{"formula": "Li3CuCl4", "sg": "R3m", "xc": "DFT (PBEsol)", "frequency of the lowest Γ-point optical mode (negative values denote imaginary frequencies) [cm-1]": 33.69, "average high-frequency dielectric constant": 3.056, "long-wavelength index of refraction (isotropic average)": 1.748}